1. Y2NiGe6 (space group Pm), Zr substituting for Y (10-fold site), 1 in 8: r²SCAN+SOC (remark: doubtful: it includes the strain energy of another functional's geometry) energy of substitution 0.6 eV
2. Zr$_6$FeAl$_2$ (space group P$\bar{6}$2m), $\mathrm{Al_{Zr}}^{0}$ (14-fold site), 27-atom supercell, referenced to the pure elements: PBEsol ΔE$_f$ -0.3 eV
3. NiSb$_2$ (nickel diantimonide) (space group Pa$\bar{3}$): BEEF-vdW DOS near E$_F$ (about ±0.4 eV) 0.388 states/eV per atom
4. Mo$_2$V$_2$Se$_7$Te (space group Cm): r²SCAN+rVV10 DOS near E$_F$ (about ±0.4 eV) 0.161 states/eV per atom, spin polarization near E$_F$ 2.79 %, maximum local spin moment 1.210 μ_B
5. Mg$_2$MoPd$_9$ (space group P4/mmm), $\mathrm{Cd_{Mg}}$, 1 out of 8: optPBE-vdW (remark: doubtful: it includes the strain energy of another functional's geometry) energy of substitution 1.0 eV
6. Mg3Zn8Ga (space group Cm), neutral Mg vacancy (next to 1 Ga, 3 Mg and 12 Zn), 36-atom cell, from the pure elements: r²SCAN+D3(BJ)-ATM ΔE$_f$ 1.1 eV
7. Cd$_3$HgSeTe$_3$ (space group Cm), (010) surface plane, t$_{film}$ = 6.8 Å: PBEsol conduction band minimum below the vacuum level 4.0 eV
8. FePt$_4$ (space group R$\bar{3}$m), (10$\bar{1}$1) surface plane, t$_{film}$ = 7.1 Å: r²SCAN net spin moment 0.7 μB/atom
9. LaSeO$_3$F (space group P2$_1$/m), (010) surface plane, t$_{film}$ = 7.4 Å: PBEsol (remark: doubtful: the cells may differ in a second way, such as a distortion that only some of them made, so their differences needn't come from the stated change) conduction band minimum below the vacuum level 2.4 eV
10. SnGe5 (space group Cm), neutral Sn-on-Ge antisite (site 10 of 10), 36-atom cell: HSE06 (remark: doubtful) calculated max. energy gap near E$_F$ 0.215 eV, calculated electronic gap between occupied and empty levels 0.215 eV
11. Cu$_3$PS$_2$Se$_2$ (space group Fmm2): MACE-MPA-0 (machine-learned potential) V/N 19 A^3/atom
12. LaZnAs2, (100) film, about 8 Å thick (on the ordered crystal's own axes), with Mg for the outermost Zn: vdW-DF-cx DOS near E$_F$ (about ±0.2 eV) 0.503 states/eV per atom
13. RhCoCuAl$_3$ (space group Amm2): r²SCAN formation energy per atom -0.6 eV/atom
14. BaMg, slab model of the (101) surface, around 12 angstroms thick, outermost barium swapped out for lanthanum: LDA (VWN) DOS near E$_F$ (about ±0.2 eV) 1.237 states/eV per atom
15. Sr$_2$IrNi (space group R3m), $\mathrm{Sr_{i}}^{0}$, 28-atom supercell: HSE12s DOS near E$_F$ (about ±0.4 eV) 0.565 states/eV per atom
16. Pd4Pt4Zn3 (space group Cm): r²SCAN V/N 15 A^3/atom